Calculated properties

HSE06 hybrid DFT predicts that the (11-20) facet of InVTiC (P6_3mc) (6.1 Å thick) has a work function Φ of 3.60 eV. r2SCAN meta-GGA gives the (100) surface of CrIr2Rh (I-4m2) (3.8 Å film) (remark: doubtful) a work function Φ of 4.70 eV.